DFT-HSE06 gives the complex formed by a C-for-N substitution and the N vacancy (C_{N}–V_{N}) in hexagonal BN a net spin moment (charge +1) of 1 μB.
r²SCAN with spin–orbit coupling predicts that Nb₂FeAl₃ (space group P6₃/mmc) has a magnetic anisotropy constant of -0.31 MJ/m³ and a magnetic anisotropy energy of -0.18 meV per magnetic atom.
r²SCAN+rVV10 shifted to the HSE06 gap gives C₁₀H₄Cl₂N₂S (space group P1̄) an onset of direct absorption at 10 per μm of 2.51 eV.
r²SCAN with HSE06 band edges gives a native Ba interstitial (Baᵢ) in BaZrO₃ (space group I4/mcm) (under the most favorable growth conditions for the defect) a formation energy with Fermi level in mid gap of 4.10 eV.
r²SCAN+rVV10 predicts that Al (111)/PtSi (011) (MnP structure) (remark: this method failed its lab check) has a contact angle of 22 degrees.
DFT-r2SCAN gives BaMg₁₂Au₆ (space group R3̄m) a quadrupole coupling size (Au) of 106 MHz and a highest NQR line (Au) of 53.2 MHz.
r²SCAN with spin–orbit coupling gives GaCrTaO₆ (space group P4₂nm) a magnetic anisotropy constant of 0.031 MJ/m³ and a magnetic anisotropy energy of 0.018 meV per magnetic atom.
DFT-r2SCAN gives LiFePt₆ (space group Fm3̄m) a field gradient Vzz (Pt) of -7.83 ×10²¹ V/m² and a field gradient's asymmetry (Pt) of 0.70.